Calculated properties

When the reaction Si-O + HBr → Si-Br + H-O of one molecule with one Si-O bond in La$_2$Si$_2$O$_7$ in non-crystalline form (one representative site: d(Si–O) = 1.63 Å, attacked Si neighbors 4 O, leaving O neighbors 1 Si + 2 La, ∠Si–O–X = 103°, 134° from this bond) is calculated with r2SCAN+rVV10 (remark: a learned potential made the glass), the calculated Γ-point band gap of the cell before the molecule is introduced is 4.59 eV.
When Ca$_\text{Al}$-Zr$_\text{Al}$ in corundum (aluminium oxide) (lowest formation energy configuration for each q) is calculated with r2SCAN (remark: not checked against measurements), the relaxation volume of the defect with charge 0 is 22.8 Å^3, the biaxial strain coefficient of the formation energy, (001) plane, tensile strain positive, charge state q = 0 is -693 meV/% and the slope of defect formation energy vs. axial tensile strain, uniaxial stress in the [100] direction, q = 0 is -244 meV/%.
When an ordered monolayer of the alcohol C10H5F17O (R-OH → RO* + ½ H2, R = 1H,1H,2H,2H-perfluorodecyl) on (111) face of bare silver (surface density 3.47 molecules per nm², 1 in each cell) is calculated with BEEF-vdW on rev-vdW-DF2 geometries (remark: not checked against measurements), the grafting energy per molecule from the vapour onto the ungrafted surface (favourable when negative) is -0.34 eV and the bare-substrate work function is 4.68 eV.
We ran ωB97M-V//ωB97X-D3(BJ) on gaseous YCl3(NMe3) (name: trichloro(trimethylamine)yttrium) and found that its change in cation energy upon optimization from the neutral structure to loosely bound fragments is -1.79 eV.